DFT results

Crystal & Space group & Case & Theory & Remark & Result & experimental value \\
\hline
tantalum tungsten silicide TaW$_3$Si$_8$ & P4/mmm & Nb on the W site (NbW) (site 2 of 2), 1/6 substitution & optB88-vdW & - & density of states within about 0.4 eV of the Fermi level 0.227 states/eV per atom & - \\
magnesium zinc oxide Mg$_5$ZnO$_6$ & P2/m & N on the O site (NO) (site 3 of 4), N doping level: 8.33% & RPBE & - & net spin moment of the cell 1 μB; largest spin moment on one atom 0.208 μB & - \\
tantalum niobium carbide Ta$_2$NbC$_3$ & P$\bar{3}$m1 & neutral missing C atom (VC) (next to 3 Nb and 3 Ta), 24-atom supercell & DFT-r2SCAN & - & mean outward shift of the defect site's first shell of neighbours 0.036 Å; largest shift of a host atom 0.042 Å & - \\
AlIn3P4 & P-43m & neutral Al vacancy, 32-atom cell, from the pure elements & DFT-PBEsol & doubtful: it includes the strain energy of another functional's geometry & formation energy 5.12 eV & - \\
ordered Sn$_{0.5}$Ge$_{0.5}$SSe & Pm & - & r²SCAN+D3(BJ) & - & electron effective mass 0.46 electron masses & - \\
TaSiC$_2$ & P3m1 & In on the Si site (InSi) (site 1 of 2), 1/8 substitution & r²SCAN+D3(BJ)-ATM & - & density of states within about 0.4 eV of the Fermi level 0.169 states/eV per atom & - \\
indium scandium zinc oxide InScZnO$_4$ & R3m & Al on the In site (AlIn), 1/4 substitution & DFT-PBE & doubtful: it includes the strain energy of another functional's geometry & substitution energy -2.43 eV & - \\
SnSb2Se2Te2 & R3m & - & r²SCAN+rVV10 & - & lattice constant a 4.187 Å; lattice constant c 41.31 Å; density 6.158 g/cm³; mean distance to the nearest neighbour 2.903 Å; mean spacing of the layers 13.77 Å & - \\
Li2Ga2Se3S & Cm & (010) surface, 3.9 Å film & PBE+D3 & doubtful: it includes the strain energy of another functional's geometry & surface energy 0.33 J/m² & - \\
Ba2FeNbO6 & P4/mmm & - & DFT-PBEsol & not the ground state & density of states within about 0.4 eV of the Fermi level 0.233 states/eV per atom; spin polarisation near the Fermi level -36.78 %; shear modulus (Hill average) 87.56 GPa; Young's modulus (Hill average) 216.0 GPa; elastic constant C11 305.9 GPa; elastic constant C12 87.02 GPa & - \\
SnWS2TeSe & P3m1 & neutral Te-on-Se antisite, 24-atom cell, from the pure elements & PET-OMAD-S (machine-learned potential) & doubtful: it includes the strain energy of another functional's geometry & formation energy 0.85 eV & - \\
ordered InSe$_{0.5}$S$_{0.5}$ & P3m1 & atomically thin sheet, 2 layers thick & HSE06@PBE & - & calculated band gap 1.86 eV & - \\
ordered Mg$_{0.5}$Zn$_{0.5}$WO$_4$ & P2 & neutral missing W atom (VW) (site 1 of 2), 24-atom supercell & DFT-r2SCAN & - & net spin moment of the cell 6 μB; largest spin moment on one atom 0.714 μB & - \\
Ge6S2SeTe3 & P1 & neutral S vacancy (site 1 of 2), 24-atom cell & DFT-PBEsol & - & mean outward shift of the defect site's first shell of neighbours -0.042 Å; largest shift of a host atom 0.756 Å & - \\
(100) polar orthorhombic hafnium oxide surface & Pca2$_1$ & d$_{slab}$ = 7.8 Å & SevenNet-l3i5 (machine-learned potential) & doubtful: the cells may differ in a second way, such as a distortion that only some of them made, so their differences needn't come from the stated change & surface energy 1.09 J/m² & - \\
stibnite Sb2S3 & Pnma & sheet, 3 layers & r²SCAN+rVV10 & - & ionization energy 5.62 eV & - \\
TaNbN2 & Cmc21 & (110) surface, 8.2 Å film & vdW-DF-cx & - & ionization energy 2.86 eV & - \\
ordered In$_{0.5}$Ga$_{0.5}$P & Pmn2$_1$ & neutral P-on-In antisite defect (PIn), -2.25% biaxial (001) strain, 32-atom supercell, elemental reference states & SevenNet-0 (machine-learned potential) & - & formation energy 0.68 eV & - \\
magnesium zinc sulfide MgZn$_5$S$_6$ & P3m1 & - & DFT-HSE06 & - & calculated widest gap near the Fermi level 3.345 eV; calculated gap between filled and empty levels 3.345 eV & - \\
(110) 3C-silicon carbide surface & F$\bar{4}$3m & d$_{slab}$ = 4.7 Å, hydrogen termination & HSE06@PBE & - & calculated band gap 3.73 eV & bulk SiC (3C, F-43m): band gap 2.39 eV (298 K) \\
AgCl & P63mc & (10-10) surface, 3.6 Å film & DFT-PBEsol & - & mean distance to the nearest neighbour 2.456 Å; distance between the film's outermost nuclei 1.720 Å; shortest distance between two atoms 2.456 Å & - \\
CdZnSiO$_4$ & I2$_1$2$_1$2$_1$ & - & DFT-PBEsol & - & lattice constant a 6.704 Å; lattice constant b 7.035 Å; lattice constant c 7.417 Å & - \\
zinc-blende AlAs & F-43m & (110) surface, 12.2 Å film & HSE06@PBE & - & electron affinity 4.03 eV & AlAs (zincblende, F-43m): electron affinity 3.5 eV (298 K) \\
TlGaPAs & R3m & Pb on the Ga site (PbGa), Pb doping level: 14.3% & DFT-PBEsol & - & lattice constant a 4.177 Å; lattice constant c 20.36 Å; mean distance from the doped site to its 4 nearest neighbours 2.737 Å; change in volume per atom 3.221 % & - \\